formula & symmetry & theory & remark & highest zone-center phonon [cm⁻¹] \\
\hline
BaSrHf2O6 & I-42m & SevenNet-l3i5 (machine-learned potential) & without LO-TO splitting & 790 \\
BaAu2SiSe4 & I222 & DFT-PBEsol & without LO-TO splitting & 403 \\